Simulation summary

DFT-HSE06 gives an As vacancy near the interface of Al2O3 on cation-terminated In0.5Ga0.5As(001) (1.9 Å into the In0.5Ga0.5As from interface 2, the lower cation-terminated (001) face of In0.5Ga0.5As against Al2O3, at a site bonded to 2 Ga + 2 In) (remark: one site in one model; one charge is only metastable; includes a wider rearrangement of the stack; this method missed its lab check) a transition level above valence band of In0.5Ga0.5As (+1/0) of 0.83 eV, a transition level below conduction band of In0.5Ga0.5As (+1/0) of -0.31 eV, a transition level above valence band of amorphous Al2O3 (+1/0) of 2.75 eV, a transition level below conduction band of amorphous Al2O3 (+1/0) of 2.69 eV, a transition level above valence band of In0.5Ga0.5As (+1/-1) of 0.74 eV and a transition level below conduction band of In0.5Ga0.5As (+1/-1) of -0.22 eV.